DFT results

According to PBEsol, MgPbSe2 (R3m, #160) has a formation energy of -0.82 eV atom⁻¹.
According to SevenNet-0 (machine-learned potential), CrWCo10 (Cm) has a formation energy of 0.00 eV atom⁻¹.